[PBEsol] CaPbS2 [R-3m]: volume = 24.2 Å³/atom
[SevenNet-0 (machine-learned potential)] Hg2Cd4S3Se3 [P3m1] (remark: without LO-TO splitting): top optical phonon = 261 cm-1